## FeLa2NaO6 [R-3, no. 148]
r²SCAN results
lattice parameter a: 5.673 Å
c-axis length: 13.19 Å

## ZrMoZn4 [F-43m]
r²SCAN results
lattice parameter a: 7.104 Å

## Fe2Co3Ge [P-3m1]
PBEsol results
lattice parameter a: 3.974 Å
c-axis length: 9.787 Å

## Mo3NbSSe7 [P3m1, no. 156], Cl atom occupying a S lattice site, 1 of 4 replaced
r2SCAN+rVV10 results
lattice parameter a: 3.334 Å
c-axis length: 25.82 Å
mean dopant-site bond length (CN = 3): 2.521 Å
relative change in mean atomic volume: 0.052 %

## VTiGe [P4/nmm, no. 129], Sn atom occupying a Ge lattice site, 1 of 8 replaced
r²SCAN results
lattice parameter a: 3.598 Å
c-axis length: 7.088 Å
mean dopant-site bond length (CN = 9): 2.702 Å
relative change in mean atomic volume: 2.220 %

## Al3Pt2 [P-3m1, no. 164], Bi atom occupying a Pt lattice site, 1 of 12 replaced
r²SCAN results
lattice parameter a: 4.269 Å
c-axis length: 5.249 Å
mean dopant-site bond length (CN = 11): 2.975 Å
relative change in mean atomic volume: 3.976 %

## VFeSb [P63/mmc]
PBEsol results
lattice parameter a: 4.337 Å
c-axis length: 5.197 Å
ρ_calc: 8.965 g/cm3
average nearest-neighbor distance: 2.536 Å
min. internuclear distance: 2.504 Å

## PdAg2O2 [Immm, no. 71], N atom occupying an O lattice site, doped with 12.5% nitrogen
r²SCAN results
lattice parameter a: 3.020 Å
unit cell dimension b: 4.511 Å
c-axis length: 9.963 Å
mean dopant-site bond length (CN = 4): 2.096 Å
relative change in mean atomic volume: -0.523 %

## HfCo5 [F-43m], Rh substituting for Co (16-fold site), 1 in 20
PBEsol results
lattice parameter a: 6.623 Å
mean dopant-site bond length (CN = 16): 2.788 Å
relative change in mean atomic volume: 0.927 %

## L12 Pd3Y
r²SCAN results
lattice parameter a: 4.095 Å
experiment: a = 4.076 Å (ordered Cu3Au type)

## potassium pentavanadate [P31m, no. 157], N atom occupying an O lattice site (site 1 of 4), 1 of 28 replaced
r²SCAN results
lattice parameter a: 8.658 Å
c-axis length: 5.078 Å
d_avg (doped site to nearest atom): 1.719 Å
relative change in mean atomic volume: 0.589 %

## Cd2Mg2CsAs3 [Pmmm, no. 47]
r²SCAN results
lattice parameter a: 4.473 Å
unit cell dimension b: 4.509 Å
c-axis length: 10.91 Å

## SnGa2La2 [P4/mbm, no. 127], Zn atom occupying a Ga lattice site, 1 of 12 replaced
r²SCAN results
lattice parameter a: 7.494 Å
c-axis length: 4.696 Å
d_avg (doped site to nearest atom): 2.551 Å
relative change in mean atomic volume: -0.168 %

## gamma-trititanium pentoxide, F atom occupying an O lattice site (site 1 of 3), 1 of 20 replaced
r²SCAN results
lattice parameter a: 10.07 Å
unit cell dimension b: 5.086 Å
c-axis length: 7.213 Å
mean dopant-site bond length (CN = 4): 2.248 Å
relative change in mean atomic volume: 1.059 %

## In3AgAs2Se2 [P-4m2, no. 115]
r²SCAN results
lattice parameter a: 4.289 Å
c-axis length: 12.31 Å

## 3R-indium monoselenide
r2SCAN+D3(BJ) results
lattice parameter a: 4.020 Å
c-axis length: 25.42 Å
experiment: a = 4 Å (rhombohedral, X-ray diffraction)